First-principles data

amorphous ternary oxide containing gallium and zinc in a mole ratio of 1 to 1, Zn atom (bonded to 4 O; 3.27 Å from the defect) at interstitial H (charge -1; as H on metal; nearest metals Zn at 1.6 Å, Zn at 1.8 Å, Ga at 2.9 Å, Zn at 3.2 Å and Zn at 3.3 Å)
functional: LAK on r²SCAN geometries
remark: such values missed their lab check; a learned potential made the glass; usually not the lowest form at this charge
quadrupole coupling C_Q of ⁶⁷Zn: 42.6 MHz

hexagonal vanadium aluminum carbide [P63/mmc], MAX-phase structure, in tension along [10-10], other stresses relaxed
functional: RPBE
true tensile stress (at 15% tensile strain): 25.5 GPa
true tensile stress (at 17.5% tensile strain): 26.5 GPa
true tensile stress (at 20% tensile strain): 27.1 GPa
true tensile stress (at 22.5% tensile strain): 27.6 GPa
true tensile stress (at 25% tensile strain): 27.9 GPa
true tensile stress (at 27.5% tensile strain): 27.9 GPa

As dangling bond (backed by two Ga) with added F near the interface of Al2O3 on As-terminated GaAs(001), 0.7 Å into the GaAs from interface 1, the upper As-terminated (001) face of GaAs against Al2O3
functional: HSE
remark: one site in one model; the site was built around H, so may be tight; a lower structure may be missing; the passivant doesn't stay bonded at the defect; the defect moves or rebonds away from this site; not checked against measurements
binding energy (positive if bound) relative to interstitial F 8.9 Å into the GaAs (Fermi level at the VBM of GaAs): 2.31 eV
binding energy (positive if bound) relative to interstitial F 8.9 Å into the GaAs (Fermi level at mid-gap of GaAs): 2.65 eV
binding energy (positive if bound) relative to interstitial F 8.9 Å into the GaAs (Fermi level at the CBM of GaAs): 1.88 eV

low-density amorphous InGaZnO4 (4.75 g/cm³) with one O atom replaced by F, at an O site originally bonded to Ga at 1.88 Å, Zn at 2.01 Å, In at 2.26 Å, In at 2.45 Å, Fermi level at the conduction band minimum, against ½F2 and ½O2
functional: HSE
remark: a learned potential made the glass; not checked against measurements; one site in one model; includes a lasting rearrangement of the glass
formation energy (charge +1): -0.93 eV

Si (Fd-3m) with O on 0.781% of the Si sites (3.9×10²⁰ cm⁻³), periodic array of neutral dopants, at the undoped r2SCAN lattice, site symmetry mm2
functional: r²SCAN
mean linear lattice strain if the cell were freed: -0.146 %
linear lattice strain per dopant density: -3.77 Å³

bare Cu(100), ordered monolayer of the carboxylic acid C7HF5O2 (R-COOH → RCOO* + ½ H2, R = pentafluorophenyl)
functional: optB88-vdW on rev-vdW-DF2 geometries
remark: this kind of calculation missed its lab check
packing density with the lowest energy per molecule (out of 2.63, 3.16 and 3.94): 3.94 molecules/nm²

TiBr4 on H-terminated Si(111), all top-layer Si dangling bonds capped by H, coverage 0.87 per nm², intact
functional: r²SCAN+rVV10
deformation energy of the surface: 0.00 eV
deformation energy of the adsorbate: 0.00 eV
interaction energy of the deformed adsorbate and surface: -0.35 eV
nonlocal dispersion term of the adsorption energy: -0.28 eV
zero-point energy change on adsorption: 0.01 eV
highest harmonic wavenumber of the adsorbate: 400 cm-1

a-InGaZnO (In:Ga:Zn = 3:1:2), In atom (bonded to 5 O; 2.84 Å from the defect) at an O vacancy with one H 4.0 Å away (charge -1; as H on metal; the missing O was bonded to 2 In and 2 Zn; the metals nearest to the vacant site are In at 1.3 Å, In at 1.7 Å, In at 2.8 Å, Zn at 3.8 Å and Ga at 3.8 Å)
functional: HSE06 on r²SCAN geometries
remark: such values missed their lab check, which had only other elements; a learned potential made the glass; metals trap two of the electrons, and in HSE06 such forms are almost never as stable as charge +1
quadrupole coupling C_Q of ¹¹⁵In: 457 MHz

Si vacancy near the interface of ZrO2/SiO2 on (001)-oriented Si, 1.7 Å into the Si from interface 1, the upper (001) face of Si against SiO2, at a site bonded to 4 Si
functional: TASK
remark: one site in one model; includes a wider rearrangement of the stack; the same calculation in HSE06 missed its lab check
transition level above valence band of Si (0/-1): 0.47 eV

beta-silicon carbide, S incorporated on the C sublattice, charge +1, 1 unpaired electron, no free-carrier scattering, 1e20 defects/cm³
functional: r²SCAN + T-matrix and Boltzmann transport
remark: this method missed its lab check on dopants that give free carriers; the defect's scattering is probably a little low; leaves out scattering by the defect's spin or reorientation; may not be converged in the phonon mesh; sensitive to a small gap between the defect's levels
lattice thermal conductivity at 200 K: 491 W/(m K)
lattice thermal conductivity at 400 K: 224 W/(m K)
lattice thermal conductivity at 600 K: 150 W/(m K)

amorphous In-Zn oxide (In:Zn = 1:5), O atom (bonded to 1 In and 3 Zn; 2.91 Å from the defect) at an O vacancy holding one H (charge -1; as H on metal; the missing O was bonded to 1 In and 3 Zn; nearest metals Zn at 1.6 Å, Zn at 1.9 Å, In at 2.1 Å, Zn at 2.5 Å and Zn at 3.1 Å)
functional: r²SCAN
remark: such values missed their lab check; a learned potential made the glass; it may ionize in a larger cell; metals trap two of the electrons, and in HSE06 such forms are almost never as stable as charge +1
quadrupole coupling C_Q of ¹⁷O: 2.69 MHz
field-gradient asymmetry η: 0.48

MoF6 + 14/3 SiH3Cl → MoSi2 + 7/6 SiCl4 + 3/2 SiF4 + 7 H2, with MoSi2 solid and all other species gaseous
functional: r²SCAN+rVV10//rev-vdW-DF2
remark: this method missed its lab check, putting depositions too far uphill
electronic reaction energy: -8.79 eV
reaction free energy with each gas at 1 bar (200 °C): -10.59 eV
reaction free energy with each gas at 1 bar (300 °C): -10.92 eV
reaction free energy with each gas at 1 bar (400 °C): -11.26 eV

perovskite SrTiO3 with 6 Ba for Sr and 6 Zr for Ti in 8 formula units, one quasi-random cell, stress-free, space group Cm, pseudocubic axes a ≤ b ≤ c
functional: GGA-PBEsol
remark: not checked against measurements
lattice constant a: 4.106 Å
lattice constant b: 4.106 Å
lattice constant c: 4.129 Å
volume per formula unit: 69.62 Å³
mean bond angle at the anions that join octahedra: 168.1 degrees
largest deviation of a cell angle from 90°: 0.1 degrees

bare hexagonal La2O3(0001), band of the La-O stretch of O bonded to Hf and two La (mixed with the Hf-Cl stretch of Cl bonded to Hf; one mode per cell) at the reacting site after the step HfCl4 → HfCl3* + Cl*, 1.2 nm² cell
functional: GGA-PBEsol
remark: not checked against measurements; other bonds also changed, which the equation doesn't show; the product may have lower forms; less sure, as it couples to atoms that were held; rough, from few k-points
infrared intensity (per cell, summed over both in-plane directions): 50 km/mol

tetragonal rutile stannic oxide, pair made of a Sn vacancy defect and Ta incorporated on the Sn sublattice, charge -2, spin 1/2, about C1 symmetry, nucleus: Sn with 6 O at 1.97 to 2.10 Å, 5.07 Å from the atom with the most spin
functional: r²SCAN on HSE06 geometries
net spin on the atom (in its Voronoi cell): 0.000 electrons

formation of SiBr* and Br* from adsorbed SiBr2 on (010)-oriented ScSi with Sc/Si surface termination (Miller indices for c < a < b)
functional: harmonic transition-state theory on rev-vdW-DF2
remark: this method missed its lab check on barriers; an adsorbate has partly split; no saddle was found on the path
log10 of the backward rate constant in s⁻¹ (300 °C, per site at unit coverages): 1.9